formula & symmetry & system & functional & remark & result & measured \\
\hline
lime (CaO) & - & - & r2SCAN meta-GGA & - & hole effective mass m_h* harmonically averaged over directions 0.879 m0; VRH shear modulus G 82.11 GPa; Hill Young's modulus E_H 199.7 GPa; elastic stiffness constant C11 234.6 GPa; elastic stiffness constant C12 58.38 GPa; elastic stiffness constant C44 78.34 GPa & shear modulus = 81.12 GPa (rock salt, 298 K, Hill average of single-crystal constants, pulse ultrasonics), Young's modulus = 181 GPa (polycrystal, 273 K), C11 = 223 GPa (NaCl type, single crystal, 298 K, adiabatic), C12 = 62 GPa, C44 = 80.03 GPa (single crystal, 300 K, resonant ultrasound spectroscopy) \\
FePd5 & Cmmm & - & r2SCAN meta-GGA & - & E_form -0.14 eV atom⁻¹ & - \\
Cu2InSn & P-6m2 & (1,1) superlattice & r2SCAN meta-GGA & - & atomic volume 18.4 A^3/atom & - \\
D019 Ir3W & P63/mmc & - & DFT-LDA & doubtful: it includes the strain energy of another functional's geometry & E_form -0.34 eV atom⁻¹ & - \\
GeSnY2 & C2/m & (2,2) superlattice & HSE06 hybrid DFT & - & E_form -0.92 eV atom⁻¹ & - \\
CdHgSn2Se2 & Pccm & 1 + 1 superlattice & DFT (PBEsol) & - & optical reflectivity at a wavelength of 589 nm 63.42 %; extinction coefficient at 589 nm 4.335; n(193 nm) 0.848; extinction coefficient at 193 nm 1.568 & - \\
AsB2P & P-4m2 & (3,3) superlattice & GFN1-xTB (tight binding) & - & average electron effective mass 0.37 m0 & - \\
Co2Zn2SnGe & Amm2 & 1 + 1 superlattice & r2SCAN meta-GGA & - & DOS near E_F (about ±0.4 eV) 0.572 states/eV per atom & - \\
GaMgPt & P63/mmc & - & DFT (PBEsol) & - & E_form -0.68 eV atom⁻¹ & - \\
Ba2CsKSb2 & P-3m1 & (1,1) superlattice & PET-OMAD-S+D3(BJ) (machine-learned potential) & - & VRH shear modulus G 19.53 GPa; Hill Young's modulus E_H 47.28 GPa; highest phonon frequency at q = 0 for the cell used in the calculation 123.1 cm^-1; polycrystalline Poisson's ratio ν (Hill average) 0.210; isotropic aggregate V_P 3.188 km s⁻¹; transverse wave speed c_T in a polycrystalline solid 1.930 km s⁻¹ & - \\
Ca2Cu2LaScSe6 & Pm & (1,1) superlattice & r2SCANh & - & computed VBM–CBM gap 1.36 eV & - \\
BiInAs2 & R3m & - & DFT (PBEsol) & - & atomic volume 24.5 A^3/atom & - \\
Fe2NiPtV & P2/m & (1,1) superlattice & DFT (PBEsol) & doubtful & atomic volume 12.1 A^3/atom & - \\
InNb2PdV2 & Cmm2 & (2,2) superlattice & BEEF-vdW & - & DOS near E_F (about ±0.4 eV) 0.861 states/eV per atom & - \\
CoFeGe2Y & I-4m2 & - & DFT (PBEsol) & - & atomic volume 15.4 A^3/atom & - \\
Al2InNP2 & P3m1 & - & PET-MAD-S 1.6 (machine-learned potential) & - & E_form -0.58 eV atom⁻¹ & - \\